formula & space group & functional & result \\
\hline
CaZn₃Ga₂ & C2/m, No. 12 & r2SCAN & mean atoms-in-molecules (AIM) basin volume for Ca 14.8 Å^3; mean atoms-in-molecules (AIM) basin volume for Zn 16.8 Å^3; mean atoms-in-molecules (AIM) basin volume for Ga 22.6 Å^3 \\
SrCa5 & Pmmn & r2SCAN & mean atoms-in-molecules (AIM) basin volume for Sr 33.0 Å^3; mean atoms-in-molecules (AIM) basin volume for Ca 47.4 Å^3 \\
RbAl₂F₇ & P2/m, No. 10 & r2SCAN & mean atoms-in-molecules (AIM) basin volume for Rb 27.1 Å^3; mean atoms-in-molecules (AIM) basin volume for Al 3.0 Å^3; mean atoms-in-molecules (AIM) basin volume for F 14.8 Å^3 \\
NiSbF & Pmn2₁, No. 31 & r2SCAN & mean atoms-in-molecules (AIM) basin volume for Ni 12.0 Å^3; mean atoms-in-molecules (AIM) basin volume for Sb 25.6 Å^3; mean atoms-in-molecules (AIM) basin volume for F 13.1 Å^3 \\
C₇H₄BrN & P2₁/c, No. 14 & r2SCAN+rVV10 & mean atoms-in-molecules (AIM) basin volume for C 10.7 Å^3; mean atoms-in-molecules (AIM) basin volume for H 6.3 Å^3; mean atoms-in-molecules (AIM) basin volume for N 23.3 Å^3; mean atoms-in-molecules (AIM) basin volume for Br 33.4 Å^3 \\
MgPd₅Cu₄ & P4/mmm, No. 123 & r2SCAN & mean atoms-in-molecules (AIM) basin volume for Mg 5.3 Å^3; mean atoms-in-molecules (AIM) basin volume for Pd 17.4 Å^3; mean atoms-in-molecules (AIM) basin volume for Cu 11.1 Å^3 \\
Ti₄PdPt & P4/mmm, No. 123 & r2SCAN & mean atoms-in-molecules (AIM) basin volume for Ti 12.4 Å^3; mean atoms-in-molecules (AIM) basin volume for Pd 21.7 Å^3; mean atoms-in-molecules (AIM) basin volume for Pt 23.0 Å^3 \\
hexagonal Laves phase TmOs₂ & - & r2SCAN & mean atoms-in-molecules (AIM) basin volume for Tm 13.7 Å^3; mean atoms-in-molecules (AIM) basin volume for Os 19.3 Å^3 \\
La2Ir3AuGa4 & P-4m2 & r2SCAN & mean atoms-in-molecules (AIM) basin volume for La 20.9 Å^3; mean atoms-in-molecules (AIM) basin volume for Ir 24.4 Å^3; mean atoms-in-molecules (AIM) basin volume for Au 22.1 Å^3; mean atoms-in-molecules (AIM) basin volume for Ga 14.0 Å^3 \\
Y₄Cu₃Sb₈ & I4̄2m, No. 121 & r2SCAN & mean atoms-in-molecules (AIM) basin volume for Y 16.4 Å^3; mean atoms-in-molecules (AIM) basin volume for Cu 15.2 Å^3; mean atoms-in-molecules (AIM) basin volume for Sb 31.1 Å^3 \\
Ba₈PdAu₂In & P2/m, No. 10 & r2SCAN & mean atoms-in-molecules (AIM) basin volume for Ba 45.5 Å^3; mean atoms-in-molecules (AIM) basin volume for Pd 48.6 Å^3; mean atoms-in-molecules (AIM) basin volume for Au 57.5 Å^3; mean atoms-in-molecules (AIM) basin volume for In 79.3 Å^3 \\
MnPd₆In₃ & P2₁/m, No. 11 & r2SCAN & mean atoms-in-molecules (AIM) basin volume for Mn 11.7 Å^3; mean atoms-in-molecules (AIM) basin volume for Pd 17.6 Å^3; mean atoms-in-molecules (AIM) basin volume for In 15.6 Å^3 \\
NaBeInBr₄ & P2₁/m, No. 11 & r2SCAN+rVV10 & mean atoms-in-molecules (AIM) basin volume for Na 10.1 Å^3; mean atoms-in-molecules (AIM) basin volume for Be 2.1 Å^3; mean atoms-in-molecules (AIM) basin volume for In 30.6 Å^3; mean atoms-in-molecules (AIM) basin volume for Br 38.0 Å^3 \\
C₈H₆Cl₂CuN₂ & C2/m, No. 12 & r2SCAN+rVV10 & mean atoms-in-molecules (AIM) basin volume for Cu 11.0 Å^3; mean atoms-in-molecules (AIM) basin volume for C 9.6 Å^3; mean atoms-in-molecules (AIM) basin volume for N 12.0 Å^3; mean atoms-in-molecules (AIM) basin volume for H 5.3 Å^3; mean atoms-in-molecules (AIM) basin volume for Cl 29.8 Å^3 \\
TiTa2Rh & P4mm & r2SCAN & mean atoms-in-molecules (AIM) basin volume for Ti 10.7 Å^3; mean atoms-in-molecules (AIM) basin volume for Ta 17.5 Å^3; mean atoms-in-molecules (AIM) basin volume for Rh 20.1 Å^3 \\
CsPbHgBr₅ & C2/c, No. 15 & r2SCAN+rVV10 & mean atoms-in-molecules (AIM) basin volume for Cs 39.7 Å^3; mean atoms-in-molecules (AIM) basin volume for Pb 25.7 Å^3; mean atoms-in-molecules (AIM) basin volume for Hg 26.8 Å^3; mean atoms-in-molecules (AIM) basin volume for Br 42.0 Å^3 \\